| crystal | symmetry | system | functional | remark | result |
|---|---|---|---|---|---|
| indium monoantimonide (InSb) | F4̄3m | decohesion between adjacent (110) planes, interlayer spacing 2.32 Å at the cut, mixed In/Sb termination on both faces | r2SCAN | - | surface broken bond density Db 6.6 per nm²; constrained (uniaxial-strain) modulus M normal to the plane 77 GPa |
| aluminum(III) oxide (Al₂O₃) | R3̄c | decohesion between adjacent (112̄0) planes, corundum phase, O termination on both faces, interlayer spacing 0.54 Å at the cleavage plane | r2SCAN | - | surface broken bond density Db 22.4 per nm²; constrained (uniaxial-strain) modulus M normal to the plane 505 GPa |
| copper (Cu) | Fm3̄m | decohesion between adjacent (100) planes, bulk interplanar distance at the cut d = 1.79 Å | r2SCAN | - | surface broken bond density Db 62.7 per nm²; constrained (uniaxial-strain) modulus M normal to the plane 202 GPa |
| iridium (Ir) | Fm3̄m | decohesion between adjacent (311) planes, bulk interplanar distance at the cut d = 1.16 Å | r2SCAN | - | surface broken bond density Db 57.2 per nm²; constrained (uniaxial-strain) modulus M normal to the plane 689 GPa |
| HfSi2 | Cmcm | cleavage on the (010) plane, C49 structure, axes c < a < b, cut between atomic planes 1.55 Å apart, with Si outermost on both sides | r2SCAN | - | surface broken bond density Db 45.1 per nm²; constrained (uniaxial-strain) modulus M normal to the plane 194 GPa |
| common salt (NaCl) | Fm3̄m | decohesion between adjacent (111) planes, interlayer spacing 1.62 Å at the cut, Na termination on one face and Cl on the other | r2SCAN | - | surface broken bond density Db 22.1 per nm²; constrained (uniaxial-strain) modulus M normal to the plane 48 GPa |
| lithium metatantalate (LiTaO₃) | R3c | decohesion between adjacent (112̄0) planes, LiNbO3-type structure, a cut that shares one atomic plane's atoms between the two sides, with Li and Ta outermost on both sides | r2SCAN | this cut was chosen for its relaxed work, and a flat one may break fewer bonds | surface broken bond density Db 29.3 per nm² |
| Si3N4 | P63/m | cleavage on the (0001) plane, β-Si3N4-type structure, cut between atomic planes 1.45 Å apart, with Si and N outermost on both sides | r2SCAN | - | surface broken bond density Db 12.0 per nm²; constrained (uniaxial-strain) modulus M normal to the plane 573 GPa |
| CoSi2 | Fm-3m | cleavage on the (311) plane, fluorite-type structure, cut between atomic planes 0.40 Å apart, with Co outermost on one side and Si on the other | r2SCAN | may be of another magnetic state | surface broken bond density Db 47.0 per nm²; constrained (uniaxial-strain) modulus M normal to the plane 300 GPa |
| TiC | Fm-3m | cleavage on the (110) plane, cut between atomic planes 1.53 Å apart, with Ti and C outermost on both sides | r2SCAN | - | surface broken bond density Db 30.2 per nm²; constrained (uniaxial-strain) modulus M normal to the plane 519 GPa |
| gallium sesquioxide (Ga₂O₃) | C2/m | decohesion between adjacent (2̄01) planes, β-Ga2O3 structure, b < c < a, β = 104°, corrugated cleavage with an interlock depth of 0.03 Å, both surfaces Ga-terminated | r2SCAN | this cut was chosen for its relaxed work, and a flat one may break fewer bonds | surface broken bond density Db 26.7 per nm² |
| gallium monoarsenide (GaAs) | F4̄3m | decohesion between adjacent (110) planes, interlayer spacing 2.00 Å at the cut, mixed Ga/As termination on both faces | r2SCAN | - | surface broken bond density Db 8.8 per nm²; constrained (uniaxial-strain) modulus M normal to the plane 143 GPa |
| elemental silicon (Si) | Fd3̄m | decohesion between adjacent (110) planes, bulk interplanar distance at the cut d = 1.92 Å | r2SCAN | - | surface broken bond density Db 9.6 per nm²; constrained (uniaxial-strain) modulus M normal to the plane 198 GPa |